- Ru-on-Ru(0001) thermal ALD with the Ru(dmpd)2 half-cycle followed by the NH₃ half-cycle, doses: 10 Pa for 2 s then 100 Pa for 10 s, with 5 s purges, dmpd: 2,4-dimethylpentadienyl: a mean-field microkinetic model on optB88-vdW//rev-vdW-DF2 (worse than guessing on published processes) (remark: this model missed its lab check; the model has no sink for the precursor's carbon, so any that stays limits growth; no growth of Ru, with solid C favoured; that may be false, as this functional puts deposition too far uphill) net Ru growth per cycle (100 °C) 0.00 atoms/nm², net Ru growth per cycle (200 °C) 0.00 atoms/nm², net Ru growth per cycle (300 °C) 0.00 atoms/nm²